| crystal | symmetry | system | observed | functional | remark | bulk resistivity at room temperature [μΩ·cm] |
|---|---|---|---|---|---|---|
| AlGa2CuLa | I-4m2 | - | - | DFT-PBEsol | - | 19.3 |
| platinum digermanide | Pnnm | in the unit cell of PtSi2 | unstrained PtGe2 (Pnnm): resistivity = 28.2 μΩ cm | DFT-r2SCAN | - | 24.7 |
| ZnNiAuSr | R3m | - | - | DFT-r2SCAN | doubtful | 71.7 |
| W2VNb | Cmmm | - | - | DFT-PBEsol | - | 7.3 |
| Pd2CaPSi | I4mm | in the unit cell of CaPd2PAs | - | DFT-PBEsol | - | 29.3 |
| RhYPO | P4/nmm | - | - | DFT-r2SCAN | - | 63.8 |
| InVTiC | P6_3mc | - | - | DFT-PBEsol | - | 39.9 |
| PtMg2Ba | R3m | - | - | DFT-PBEsol | - | 34.6 |
| ZnCuSrBa | R3m | in the unit cell of BaSrPtZn | - | DFT-r2SCAN | - | 37.7 |
| Ba2NiCu | R3m | on the lattice of Ba2PtCu | - | DFT-PBEsol | - | 43.1 |
| lutetium monosilicide | Cmcm | - | resistivity = 77 μΩ cm (298 K) | DFT-r2SCAN | - | 19.0 |
| ZnPt2ScBa | I-4m2 | - | - | DFT-r2SCAN | - | 32.8 |
| SnCuSb | Pmn2_1 | - | - | DFT-r2SCAN | - | 18.6 |
| PtSrAs | P-6m2 | - | - | DFT-PBEsol | doubtful | 35.2 |
| AgCu2 | Cmcm | - | - | DFT-r2SCAN | - | 3.0 |
| V5Zn | Cmmm | - | - | DFT-r2SCAN | - | 45.3 |
| Zn3BaSi | I4mm | - | - | DFT-PBEsol | - | 24.5 |
| SnZnZrAg | Pmmm | in the unit cell of MgZrZnSn | - | DFT-PBEsol | - | 17.5 |
| WVNbTa | F-43m | - | - | DFT-r2SCAN | - | 14.3 |
| ZnGaYLa | F-43m | in the unit cell of LaYGaAl | - | DFT-PBEsol | - | 69.1 |
| AuCaSr2 | P4mm | - | - | DFT-r2SCAN | - | 17.4 |
| ZnRh3 | I4/mmm | - | - | DFT-PBEsol | - | 10.8 |
| ZnAuBaGe2 | I4mm | - | - | DFT-r2SCAN | - | 29.7 |
| Ga2V3HfC2 | P3m1 | - | - | DFT-r2SCAN | - | 46.9 |
| MgIrZn | I4mm | - | - | DFT-PBEsol | - | 11.7 |
| SnAlSc | Cmcm | - | - | DFT-r2SCAN | - | 26.0 |
| IrAl3 | P-3m1 | - | - | DFT-r2SCAN | - | 10.9 |
| Ta3VW4 | Cmmm | - | - | DFT-r2SCAN | - | 8.4 |
| Ni2RuY3 | P4/mmm | in the unit cell of Y3RuAu2 | - | DFT-r2SCAN | - | 16.4 |
| NiCoB2 | Amm2 | external pressure of 4 GPa | - | DFT-r2SCAN | - | 14.2 |
| Ti4Si2CN | P-3m1 | - | - | DFT-r2SCAN | - | 16.4 |
| Mo2Ti3Nb4 | P-3m1 | in the unit cell of Nb4W3Mo2 | - | DFT-r2SCAN | doubtful | 59.9 |